DFT results

We ran r2SCAN+rVV10 on tetragonal HoScO2Br2 (space group P4mm) and found that its density is 5.90 g/cm³.
When BaCdOS (space group P63mc) is calculated with DFT (r2SCAN), the electronic permittivity by r2SCAN is 4.59.
When rhombohedral MnScAlO4 (space group R3m) is calculated with r2SCAN+U, the formation energy is -3.2 eV per atom.
When tetragonal MgCN2 (space group I-4m2) is calculated with DFT (r2SCAN), the net magnetic moment is 0.0 μB per atom.
When double perovskite La2MgZrO6 is calculated with hybrid DFT (HSE06), the computed band gap is 6.0 eV.
We ran G0W0@r2SCAN on orthorhombic KSnCl3 (space group Pnma) and found that its computed excess of the least direct gap over the band gap by G0W0, before the exciton is 0.00 eV.
We ran DFT (r2SCAN) on triclinic K6Ni2O7 (space group P-1) and found that its largest atomic moment is 1.88 μB, its magnetisation is 0.00 T and its lead of parallel spins over the best other order is -178 meV per magnetic atom.
When V3TeBr7 (space group P1) is calculated with r2SCAN+U+rVV10, the largest atomic moment is 2.03 μB, the magnetisation is 0.23 T and the lead of parallel spins over the best other order is 2 meV per magnetic atom.
We ran DFT (r2SCAN) on monoclinic Li2Eu2BiSb (space group P21/m) and found that its net magnetic moment is 2.3 μB per atom.
We ran DFT (PBE) on cubic TiH3 (space group Fm-3m) and found that its formation energy is -0.2 eV per atom.
When tetragonal Ag2CoCl4 (space group I-42m) is calculated with r2SCAN+U, the computed band gap is 2.9 eV.
We ran hybrid DFT (HSE06) on tetragonal NaBO2 (space group I-42d) and found that its computed band gap is 8.2 eV.